Relaxed structures from a DFT study of one Sr atom on free-standing monolayer 1H-MoSe2 with two Se vacancies, one in each face and as close as they can be

They can include metastable forms and reference structures, such as a clean host or a free molecule. Learned potentials proposed many of the starting structures, and made any amorphous part.

A slab (Mo27Se52Sr), relaxed in r2SCAN+rVV10:
80
Lattice="14.8664 8.5831 0 -14.8664 8.5831 0 0 0 17" pbc="T T F"
Se -1.593 2.848 6.252
Se 1.59 2.848 6.252
Se -4.921 2.866 6.303
Se 4.919 2.866 6.303
Se -6.615 5.742 6.304
Se -3.303 5.726 6.301
Se 3.3 5.726 6.301
Se 6.613 5.742 6.304
Se 9.934 5.75 6.287
Se -9.936 5.75 6.287
Se -0.001 5.769 6.285
Se -11.763 8.612 6.307
Se -8.332 8.612 6.307
Se -4.979 8.605 6.305
Se -1.665 8.608 6.296
Se 1.662 8.608 6.296
Se 4.977 8.605 6.305
Se 8.33 8.612 6.307
Se 11.761 8.613 6.308
Se -6.622 11.462 6.302
Se -3.298 11.475 6.295
Se -0.001 11.457 6.282
Se 3.296 11.475 6.295
Se 6.62 11.462 6.302
Se -1.61 14.36 6.264
Se 1.607 14.361 6.264
Mo -1.297 1.009 7.903
Mo 1.295 1.008 7.903
Mo -0.001 3.857 7.939
Mo -4.953 12.428 7.95
Mo -1.624 12.433 7.938
Mo 1.621 12.433 7.938
Mo 4.95 12.428 7.95
Mo -3.242 15.26 7.93
Mo 3.239 15.26 7.93
Mo -0.002 15.434 7.859
Mo -6.591 3.828 7.958
Mo -3.269 3.807 7.953
Mo 3.267 3.807 7.952
Mo 6.589 3.828 7.958
Mo -8.291 6.696 7.953
Mo -4.958 6.691 7.958
Mo -1.654 6.7 7.952
Mo 1.651 6.7 7.952
Mo 4.955 6.691 7.958
Mo 8.289 6.696 7.953
Mo -10.013 9.559 7.953
Mo -6.646 9.554 7.957
Mo -3.314 9.567 7.955
Mo -0.001 9.558 7.95
Mo 3.311 9.567 7.955
Mo 6.644 9.554 7.957
Mo 10.011 9.559 7.953
Se -1.565 2.819 9.618
Se 1.563 2.819 9.618
Se -4.921 2.868 9.607
Se 4.918 2.868 9.607
Se -6.62 5.744 9.608
Se -3.297 5.724 9.607
Se 3.295 5.724 9.607
Se 6.617 5.744 9.608
Se -9.952 5.756 9.599
Se -0.001 5.759 9.608
Se 9.949 5.756 9.6
Se -11.806 8.612 9.559
Se -8.334 8.608 9.602
Se -4.976 8.607 9.608
Se -1.661 8.608 9.608
Se 1.659 8.608 9.608
Se 4.974 8.607 9.608
Se 8.331 8.608 9.602
Se 11.804 8.612 9.559
Se -6.615 11.466 9.608
Se -3.29 11.487 9.601
Se -0.001 11.464 9.603
Se 3.288 11.487 9.601
Se 6.613 11.466 9.608
Se -1.565 14.407 9.571
Se 1.562 14.407 9.57
Sr -0.001 17.112 10.748

A slab (Mo27Se52Sr), relaxed in r2SCAN+rVV10:
80
Lattice="14.8664 8.5831 0 -14.8664 8.5831 0 0 0 17" pbc="T T F"
Se -3.26 5.869 6.737
Se 3.258 5.867 6.737
Se -8.123 8.428 6.726
Se 8.122 8.428 6.726
Se -1.715 14.277 6.698
Se 1.712 14.278 6.698
Se -1.547 2.972 6.828
Se 1.543 2.971 6.828
Se -6.497 5.604 6.804
Se 6.495 5.604 6.804
Se -0.001 5.896 6.786
Se -11.5 8.442 6.777
Se 11.5 8.442 6.779
Se -4.939 8.586 6.811
Se 4.937 8.586 6.812
Se -1.646 8.682 6.793
Se 1.644 8.681 6.793
Se -6.703 11.386 6.801
Se -3.355 11.447 6.786
Se 3.352 11.447 6.786
Se 6.7 11.385 6.801
Se -0.001 11.501 6.804
Se -5.044 14.231 6.816
Se 5.042 14.231 6.816
Se -10.121 11.293 6.908
Se 10.118 11.293 6.908
Mo -1.709 12.418 8.443
Mo 1.707 12.418 8.442
Mo -0.002 14.945 8.377
Mo -3.324 15.135 8.446
Mo 3.321 15.138 8.445
Mo -3.165 4.133 8.482
Mo -0.001 4.093 8.499
Mo 3.161 4.131 8.482
Mo -8.128 6.581 8.462
Mo 8.126 6.58 8.463
Mo -4.909 6.672 8.468
Mo 4.906 6.671 8.468
Mo -1.655 6.809 8.476
Mo 1.652 6.809 8.476
Mo -9.69 9.193 8.469
Mo 9.688 9.193 8.47
Mo -6.617 9.483 8.463
Mo 6.615 9.483 8.463
Mo -3.304 9.575 8.46
Mo -0.001 9.614 8.457
Mo 3.302 9.575 8.46
Mo -12.036 10.185 8.481
Mo 12.035 10.187 8.483
Mo -8.366 12.297 8.466
Mo -5.037 12.331 8.456
Mo 5.034 12.331 8.456
Mo 8.363 12.297 8.467
Se -10.104 11.287 10.036
Se 10.102 11.287 10.037
Se -6.504 5.605 10.127
Se 6.501 5.605 10.127
Se -4.937 8.596 10.114
Se 4.935 8.595 10.114
Se -1.645 8.7 10.135
Se 1.643 8.7 10.135
Se -6.693 11.388 10.122
Se 6.69 11.388 10.122
Se -3.345 11.459 10.119
Se -0.001 11.513 10.09
Se 3.343 11.459 10.119
Se -5.033 14.229 10.095
Se 5.03 14.23 10.093
Se -1.673 14.305 10.15
Se 1.67 14.306 10.149
Se -1.575 3.012 10.194
Se 1.571 3.007 10.193
Se -3.269 5.892 10.212
Se -0.001 5.928 10.186
Se 3.266 5.89 10.212
Se -11.492 8.416 10.181
Se -8.112 8.421 10.202
Se 8.11 8.421 10.202
Se 11.491 8.415 10.181
Sr -0.008 0.302 10.302

A slab (Mo27Se52Sr), relaxed in r2SCAN+rVV10:
80
Lattice="14.8664 8.5831 0 -14.8664 8.5831 0 0 0 17" pbc="T T F"
Se -8.087 8.42 6.749
Se -1.572 2.984 6.834
Se 1.562 2.964 6.837
Se -6.501 5.606 6.835
Se 6.498 5.605 6.836
Se -3.264 5.886 6.754
Se -0.001 5.92 6.785
Se 3.26 5.875 6.756
Se 8.091 8.42 6.751
Se -11.454 8.455 6.796
Se 11.471 8.455 6.807
Se -4.932 8.586 6.846
Se 4.93 8.582 6.847
Se -1.642 8.692 6.829
Se 1.644 8.689 6.83
Se -6.688 11.387 6.836
Se -3.372 11.435 6.82
Se 3.37 11.437 6.818
Se 6.684 11.387 6.836
Se -1.726 14.258 6.766
Se 1.717 14.271 6.766
Se -10.078 11.304 6.924
Se 10.07 11.309 6.923
Se 0.004 11.518 6.88
Se -5.036 14.241 6.874
Se 5.031 14.243 6.878
Sr -0.027 0.735 8.501
Mo -0.001 4.138 8.5
Mo 3.178 4.143 8.5
Mo -3.188 4.158 8.5
Mo -8.111 6.587 8.5
Mo 8.11 6.586 8.5
Mo -4.906 6.67 8.5
Mo 4.901 6.664 8.5
Mo -1.648 6.806 8.5
Mo 1.647 6.801 8.5
Mo -9.632 9.188 8.5
Mo 9.634 9.192 8.5
Mo -6.604 9.482 8.5
Mo 6.602 9.48 8.5
Mo -3.307 9.57 8.5
Mo 0.001 9.61 8.5
Mo 3.306 9.57 8.5
Mo -11.927 10.211 8.5
Mo 11.924 10.23 8.5
Mo -8.347 12.302 8.5
Mo -5.037 12.321 8.5
Mo 5.032 12.321 8.5
Mo 8.34 12.306 8.5
Mo -1.766 12.401 8.5
Mo 1.771 12.407 8.5
Mo -0.005 14.781 8.5
Mo -3.309 15.158 8.5
Mo 3.307 15.176 8.5
Se -10.078 11.304 10.076
Se 10.07 11.309 10.077
Se 0.004 11.518 10.12
Se -5.035 14.241 10.125
Se 5.031 14.243 10.122
Se -1.572 2.984 10.167
Se 1.562 2.965 10.164
Se -6.501 5.606 10.166
Se 6.498 5.605 10.165
Se -3.264 5.886 10.246
Se -0.001 5.92 10.215
Se 3.26 5.875 10.244
Se 8.09 8.42 10.249
Se -11.453 8.454 10.204
Se 11.471 8.455 10.193
Se -4.932 8.586 10.154
Se 4.93 8.582 10.153
Se -1.642 8.693 10.171
Se 1.643 8.689 10.17
Se -6.688 11.387 10.164
Se -3.372 11.435 10.18
Se 3.37 11.437 10.182
Se 6.684 11.387 10.164
Se -1.726 14.257 10.234
Se 1.716 14.271 10.233
Se -8.087 8.42 10.251

A slab (Mo27Se52Sr), relaxed in r2SCAN+rVV10:
80
Lattice="14.8664 8.5831 0 -14.8664 8.5831 0 0 0 17" pbc="T T F"
Se -1.541 2.985 6.831
Se 1.573 3.029 6.819
Se -9.723 5.612 6.813
Se -6.467 5.615 6.834
Se 6.468 5.62 6.834
Se -3.232 5.913 6.756
Se 0.006 5.947 6.813
Se 3.242 5.934 6.758
Se -11.51 8.436 6.836
Se -8.134 8.424 6.759
Se 8.129 8.425 6.755
Se 11.509 8.424 6.831
Se -4.964 8.574 6.847
Se 4.959 8.594 6.847
Se -1.634 8.754 6.834
Se 1.632 8.767 6.833
Se -6.777 11.368 6.833
Se -3.519 11.39 6.758
Se 3.503 11.413 6.759
Se 6.77 11.374 6.835
Se -5.148 14.186 6.813
Se -1.836 14.29 6.82
Se 1.806 14.33 6.835
Se -4.732 2.732 6.924
Se 4.734 2.737 6.924
Se -0.005 11.697 6.925
Mo -2.867 1.654 8.501
Mo 2.857 1.672 8.503
Mo -6.462 3.73 8.5
Mo 6.46 3.732 8.499
Mo 0.012 4.103 8.502
Mo -3.14 4.177 8.5
Mo 3.159 4.194 8.501
Mo -8.099 6.573 8.501
Mo 8.1 6.574 8.5
Mo -4.889 6.671 8.5
Mo 4.896 6.692 8.5
Mo -1.644 6.863 8.5
Mo 1.652 6.878 8.5
Sr 14.84 8.595 8.51
Mo -9.686 9.224 8.501
Mo 9.678 9.214 8.5
Mo -6.645 9.473 8.5
Mo 6.643 9.48 8.5
Mo -3.348 9.579 8.5
Mo 3.341 9.6 8.5
Mo -0.003 9.704 8.5
Mo -5.132 12.295 8.5
Mo -2.054 12.333 8.501
Mo 5.123 12.309 8.501
Mo 2.034 12.356 8.502
Mo -0.018 13.853 8.503
Mo -3.548 15.104 8.502
Mo 3.548 15.116 8.504
Se -4.732 2.732 10.075
Se 4.735 2.738 10.077
Se -0.006 11.695 10.078
Se -1.543 2.985 10.172
Se 1.574 3.031 10.187
Se -9.721 5.611 10.191
Se -6.466 5.615 10.166
Se 6.467 5.62 10.165
Se -3.232 5.913 10.244
Se 0.006 5.949 10.189
Se 3.243 5.936 10.243
Se -11.508 8.437 10.171
Se -8.133 8.424 10.242
Se 8.129 8.425 10.245
Se 11.508 8.426 10.173
Se -4.964 8.573 10.152
Se 4.959 8.593 10.153
Se -1.634 8.754 10.165
Se 1.632 8.767 10.167
Se -6.778 11.368 10.167
Se -3.52 11.389 10.243
Se 3.504 11.412 10.243
Se 6.771 11.374 10.166
Se -5.15 14.186 10.189
Se -1.837 14.288 10.186
Se 1.806 14.328 10.172

A slab (Mo27Se52Sr, net moment 2 μB), relaxed in r2SCAN+rVV10:
80
Lattice="14.8664 8.5831 0 -14.8664 8.5831 0 0 0 17" pbc="T T F"
Se -1.569 3 6.828
Se 1.541 2.973 6.833
Se -9.729 5.616 6.836
Se -6.464 5.619 6.833
Se 6.459 5.61 6.834
Se 9.716 5.613 6.809
Se -3.236 5.929 6.754
Se -0.004 5.945 6.809
Se 3.228 5.904 6.76
Se -11.46 8.431 6.812
Se -8.109 8.424 6.756
Se 8.112 8.42 6.755
Se 11.483 8.441 6.828
Se -4.948 8.592 6.847
Se 4.951 8.571 6.847
Se -1.629 8.766 6.833
Se 1.631 8.756 6.835
Se -6.768 11.375 6.835
Se -3.5 11.418 6.759
Se 3.516 11.392 6.757
Se 6.767 11.37 6.833
Se -1.805 14.345 6.833
Se 1.834 14.29 6.812
Se -4.749 2.741 6.92
Se -10.134 11.311 6.926
Se 0.004 11.703 6.926
Sr -0.067 0.037 8.497
Mo -2.897 1.672 8.497
Mo -6.47 3.734 8.5
Mo -0.007 4.103 8.499
Mo -3.159 4.192 8.499
Mo 3.138 4.159 8.5
Mo 11.309 6.537 8.499
Mo -11.358 6.557 8.501
Mo -8.086 6.58 8.501
Mo 8.089 6.572 8.5
Mo -4.888 6.686 8.5
Mo 4.883 6.668 8.501
Mo -1.648 6.874 8.499
Mo 1.643 6.863 8.5
Mo -9.661 9.216 8.501
Mo 9.656 9.222 8.499
Mo -6.63 9.481 8.5
Mo 6.631 9.472 8.5
Mo -3.334 9.602 8.5
Mo 3.341 9.583 8.501
Mo 0.002 9.708 8.501
Mo -11.995 10.215 8.5
Mo -8.407 12.31 8.5
Mo -5.123 12.311 8.5
Mo 2.054 12.34 8.501
Mo 5.124 12.294 8.501
Mo -2.034 12.368 8.5
Mo 0.022 13.863 8.501
Se -4.748 2.74 10.077
Se -10.134 11.311 10.075
Se 0.003 11.703 10.076
Se -1.569 2.998 10.168
Se 1.539 2.974 10.166
Se -9.729 5.616 10.166
Se -6.463 5.619 10.167
Se 6.46 5.61 10.167
Se 9.716 5.614 10.19
Se -3.236 5.928 10.244
Se -0.004 5.944 10.19
Se 3.228 5.904 10.241
Se -11.459 8.432 10.19
Se -8.108 8.424 10.245
Se 8.114 8.421 10.245
Se 11.485 8.442 10.168
Se -4.947 8.591 10.153
Se 4.952 8.571 10.154
Se -1.63 8.765 10.167
Se 1.631 8.755 10.166
Se -6.767 11.375 10.166
Se -3.5 11.418 10.241
Se 3.516 11.392 10.246
Se 6.768 11.37 10.168
Se -1.806 14.345 10.166
Se 1.834 14.29 10.19
